Computed values

Mg2IrH4 [C2/m]; isotropic Eliashberg theory in r2SCAN; superconducting temperature by isotropic Eliashberg theory 4.1 K